Computed values

crystal	symmetry	case	functional	result
MnTl<sub>3</sub>O<sub>4</sub>	P6<sub>3</sub>	-	harmonic phonons (r2SCAN, with PBEsol+U's Born charges)	r²SCAN average force constant of thallium 47 N/m; minimum frequency of the Γ-point optical and cell-doubling zone-boundary phonons (r2SCAN) 13 1/cm
Mo<sub>6</sub>NaSe<sub>8</sub>	R-3	-	PBEsol	calculated electronic band gap 0.00 eV
CdCu<sub>2</sub>SiTe<sub>2</sub>Se<sub>2</sub>	C2	temperature: 300, bands: hse06, carriers: holes, doping: 19	derived from AMSET without the carriers' screening of phonons (r2SCAN's bands fitted to HSE06's, with spin-orbit coupling), and from the phonons' Boltzmann equation (r2SCAN)	maximum p-type thermoelectric figure of merit at room temperature (calculated κ<sub>L</sub>) 0.057
InK<sub>2</sub>Sb(100) surface	Pbcm	-	r2SCAN	surface energy per unit area 0.27 J m-2